DFT results

MACE-MPA-0 (machine-learned potential) run on ordered Ta0.5Nb0.5V2 (space group F-43m) finished: bulk elastic modulus = 205 GPa
PET-MAD-S 1.6 (machine-learned potential) run on WSiC2 (space group R3m) finished: bulk elastic modulus = 237 GPa